First-principles data

SrTiF6 [R-3m] | HSE06 | cell volume per atom: 13.2 A^3/atom
B19 PdTi [Pmma, orthorhombic] | r²SCAN | mean density of states in a window of roughly ±0.2 eV centred on EF: 1.031 states/eV per atom | average electron speed at the Fermi level: 3.210 10⁵ m/s
AgPtY [Cmcm, orthorhombic], (010) face, slab thickness = 14.3 Å | rev-vdW-DF2 | mean density of states in a window of roughly ±0.2 eV centred on EF: 0.468 states/eV per atom
RhAuCu2 [P4/mmm], (110) surface, 3.9 Å film | rVV10 | E_vac − EF: 5.36 eV
GeSi2O6 [C2/c], (010) surface, 11.1 Å film | HISS | computed Eg: 5.16 eV
Bi₂InY [P4/mmm, tetragonal], (110) face, slab thickness = 11.8 Å | PBEsol | E_vac − EF: 3.87 eV
CuGe₂LaNi [Cmme, orthorhombic], Si incorporated on the Ge sublattice (SiGe) (5-fold site), site fraction 1/12 | r²SCAN | mean density of states in a window of roughly ±0.4 eV centred on EF: 0.416 states/eV per atom
Cu₅Pd₂ [C2/m, monoclinic] | SOGGA | mean density of states in a window of roughly ±0.4 eV centred on EF: 0.320 states/eV per atom
Al₃GaIn₃N₇ [R3m, rhombohedral] | optB88-vdW | computed largest spacing between adjacent energy levels near the Fermi level: 0.573 eV | computed gap between the highest occupied and lowest unoccupied levels: 0.573 eV
Sr3Al2MoO9 [P-3m1], neutral Sr vacancy (site 2 of 2), 45-atom cell | DD-r2SCANH | computed largest spacing between adjacent energy levels near the Fermi level: 2.104 eV | computed gap between the highest occupied and lowest unoccupied levels: 1.294 eV | net spin magnetization integrated over the cell: 2 μ_B | maximum spin magnetic moment on a single atom: 0.484 μ_B
BaMg2Au [R3m], (11-20) surface, 9.6 Å film | HISS | mean density of states in a window of roughly ±0.2 eV centred on EF: 0.662 states/eV per atom
Cd2SSe [R3m], neutral Se-on-S antisite (site 1 of 4), 48-atom cell | HSE06 | computed largest spacing between adjacent energy levels near the Fermi level: 1.552 eV | computed gap between the highest occupied and lowest unoccupied levels: 1.552 eV
Br₂IZr [Amm2, orthorhombic] | HISS | computed gap between the highest occupied and lowest unoccupied levels: 1.258 eV
Ba2Au4AgSi3 [C222], Ge substituting for Si (5-fold site), 1 in 9 | HSE06 | mean density of states in a window of roughly ±0.4 eV centred on EF: 0.318 states/eV per atom
NTa₃Zn₂ [P4₁32, cubic], (001) face, slab thickness = 5.2 Å | r2SCAN+rVV10 | γ_surf: 3.13 J m⁻²
MgSi₄Sr [P6/mmm, hexagonal] | vdW-DF2 | heat of formation: 0.11 eV atom⁻¹
wurtzite AlN [P63mc], Na substituting for Al, 1 in 24 | PBEsol | net spin magnetization integrated over the cell: 2 μ_B | maximum spin magnetic moment on a single atom: 0.332 μ_B
Se₆Ti₂V [C2/m, monoclinic] | HISS | total magnetic moment per atom: 0.17 Bohr magnetons per atom
BiCLa₂Mg [P4/mmm, tetragonal] | HSE06 (remark: doubtful) | mean density of states in a window of roughly ±0.4 eV centred on EF: 0.383 states/eV per atom
TiNiSi2 [P4/nmm], (100) surface, 10.7 Å film | PBEsol | γ_surf: 2.31 J m⁻²
B20 AlPt, Ag incorporated on the Pt sublattice (AgPt), site fraction 1/16 | r2SCAN+SOC | mean density of states in a window of roughly ±0.4 eV centred on EF: 0.115 states/eV per atom
AlSi₂Y [P3̄m1, trigonal] | r²SCAN | a-axis length: 4.110 angstrom | cell parameter along the c axis: 10.74 angstrom | ρ: 3.636 g/cm3 | nearest-neighbor distance averaged over all atoms: 2.580 angstrom | minimum nearest-neighbour distance: 2.378 angstrom
NiAl3 [Pmmm], Ge substituting for Al (next to 10 Al and 2 Ni), 1 in 24 | optB88-vdW | mean density of states in a window of roughly ±0.4 eV centred on EF: 0.380 states/eV per atom
Zn2SnSe2S2 [P2] | SOGGA11 | heat of formation: -0.43 eV atom⁻¹